Calculated properties

We ran r2SCAN meta-GGA on one impact of a neutral 25 eV He atom on bare W(100) surface (incident along the normal, on a line that passes 0.93 Å from W at the top and 1.44 Å from W 1.5 Å below the top, slab at 0 K, at the moment of the greatest force on the projectile) (remark: not checked against measurements; one trajectory, not a mean) and found that its potential energy referenced to the undisturbed surface and a distant projectile is 21.93 eV. We ran r2SCAN+rVV10 on r2SCAN geometries on one impact of a neutral 25 eV Ar atom on p(2×2)-reconstructed Si(100) (initially bare, buckled dimers) after an uptake of 13.5 F atoms nm⁻² (incident along the normal, aimed at a point 0.1 Å from the highest atom, which is F, on a line that passes 0.10 Å from F 1.0 Å above the top and 1.01 Å from Si 0.2 Å below the top, slab at 0 K, at the moment of the greatest force on the projectile) (remark: not checked against measurements; one trajectory, not a mean) and found that its potential energy referenced to the undisturbed surface and a distant projectile is 9.45 eV. We ran RPBE on r2SCAN geometries on one impact of a neutral 25 eV Ar atom on monolayer of WSe2 (incident along the normal, on a line that passes 1.12 Å from Se at the top and 1.16 Å from W 1.7 Å below the top, slab at 0 K, at the moment of the greatest force on the projectile) (remark: not checked against measurements; one trajectory, not a mean) and found that its potential energy referenced to the undisturbed surface and a distant projectile is 12.65 eV. When one impact of a neutral 25 eV O atom on monoclinic-phase HfO2(-111) without adsorbates (incident along the normal, on a line that passes 0.80 Å from O 1.2 Å below the top and 1.59 Å from Hf 1.2 Å below the top, slab at 0 K, at the moment of the greatest force on the projectile) is calculated with r2SCAN+rVV10 on r2SCAN geometries (remark: not checked against measurements; one trajectory, not a mean), the potential energy referenced to the undisturbed surface and a distant projectile is 7.43 eV.